First-principles data

- ZnAlSbSe (space group R3m, No. 160): WC elastic stiffness constant C33 101.9 GPa, elastic stiffness constant C44 22.88 GPa, isotropic Poisson ratio (VRH) 0.295, longitudinal wave speed cL in a polycrystal 4.397 km s⁻¹, shear sound speed (polycrystalline) 2.370 km s⁻¹, elastic Debye temperature θD 264.1 K
- Ga2Te3 (gallium(III) telluride) (space group I41md, No. 109), same cell size and shape as Al2Te3: vdW-DF2 average electron effective mass 0.38 m₀; vs lab value: unstrained Ga2Te3 (α, cubic, F-43m): electron mass 0.39 m_e
- BiSbSeTe2 (space group R3m, No. 160): r2SCAN+D3(BJ) volume 31.8 Å^3/atom
- δ-Pd2Al3 (space group P-3m1), -2% uniaxial strain along [1-100]: MEAM (force field) strain energy 1.872 meV atom⁻¹, uniaxial stress σ (positive in tension) -2.022 GPa
- In4Hf2GeO12 (space group P1, No. 1): PET-MAD-S 1.6 (machine-learned potential) (remark: without LO-TO splitting) maximum zone-center phonon frequency (no LO-TO splitting) 761 cm^-1
- A15 V3Ge, [110]–[001] shear strain: +5.4%: LDA density of states within about 0.2 eV of the Fermi energy 1.446 states/eV per atom
- TiTa2SiC4 (space group R3m, No. 160): RPA@r2SCAN heat of formation -0.40 eV/atom
- Gd6UO12 (space group R-3, No. 148): MACE-MPA-0+D3(BJ) (machine-learned potential) heat of formation -3.71 eV/atom
- YFe2S6 (space group P-31m, No. 162): HSEsol calculated electronic band gap 0.00 eV
- MgGa2Te4 (space group I422, No. 97): BEEF-vdW calculated electronic band gap 0.00 eV
- Ru3Ni2Si5 (space group R-3m, No. 166): r²SCAN D_calc 7.751 g cm⁻³, average nearest-neighbor distance ⟨dNN⟩ 2.480 Å, unit cell dimension a 4.073 Å, unit cell dimension c 25.10 Å, avg. NN distance at the Ni site (8 neighbors) 2.494 Å
- Rb2CuAuCl2Br4 (space group I4/mmm, No. 139), at p = 1.5 GPa: r²SCAN (remark: doubtful: two programs disagree under PBEsol) calculated electronic band gap 0.27 eV